{"compound": "Mo(110), with half a layer of O in threefold hollows (2×1)", "system": "surface Mo atom (bonded to 14 Mo, and to N of the adsorbate; 3.3 Å below the adsorbate-free surface's top heavy atom) beside reacted NF3 (split into N (on Mo) and 3 × F (on Mo)), coverage 0.89 per nm²", "method": "PBEsol ΔSCF on r²SCAN+rVV10 geometries", "remark": "its lab check passed, but had no case like this; other products may be lower", "core-level Mo 3d5/2 binding energy (from the Fermi level, calibrated to one measured line) [eV]": 228.01, "core-level Mo 3d5/2 binding-energy shift (relative to the substrate's own line) [eV]": 0.12}